First-principles data

BaCa2MgIn4 [R-3m] was studied in r2SCAN meta-GGA, where its width of hyperbolic range equals 0.00 eV and its mean interband ε2 from 800 to 2500 nm equals 49.
LaSc₂Au₃ [P4/mmm] was studied in r2SCAN meta-GGA, where its width of hyperbolic range equals 0.00 eV and its mean interband ε2 from 800 to 2500 nm equals 33.
Ag₄AuGa₄ [I4/mmm] was studied in r2SCAN meta-GGA, where its width of hyperbolic range equals 0.00 eV and its mean interband ε2 from 800 to 2500 nm equals 72.
Mg5Ir [C2/m] was studied in r2SCAN meta-GGA, where its width of hyperbolic range equals 0.00 eV and its mean interband ε2 from 800 to 2500 nm equals 43.
In₈GaSn₆ [R3̄] was studied in r2SCAN meta-GGA, where its width of hyperbolic range equals 0.00 eV and its mean interband ε2 from 800 to 2500 nm equals 103.
YCu6Ga4 [P-6m2] was studied in r2SCAN meta-GGA, where its width of hyperbolic range equals 0.00 eV and its mean interband ε2 from 800 to 2500 nm equals 45.
Within r2SCAN meta-GGA, ScNiRu2Ga4 [R-3m] is found to have a width of hyperbolic range of 0.00 eV and a mean interband ε2 from 800 to 2500 nm of 39.
In₉GaBi₂ [P4/mmm] was studied in r2SCAN meta-GGA, where its width of hyperbolic range equals 0.00 eV and its mean interband ε2 from 800 to 2500 nm equals 84.
BaIrAl2 [R3m] was studied in r2SCAN meta-GGA, where its width of hyperbolic range equals 0.08 eV and its mean interband ε2 from 800 to 2500 nm equals 30.
FePt₂Be [P4/mmm] was studied in r2SCAN meta-GGA, where its width of hyperbolic range equals 0.00 eV and its mean interband ε2 from 800 to 2500 nm equals 18.
BaNiSi [Cmce] was studied in r2SCAN meta-GGA, where its width of hyperbolic range equals 0.00 eV and its mean interband ε2 from 800 to 2500 nm equals 18.
Within r2SCAN meta-GGA, LaZr₂Si₄ [Immm] is found to have a width of hyperbolic range of 0.00 eV and a mean interband ε2 from 800 to 2500 nm of 36.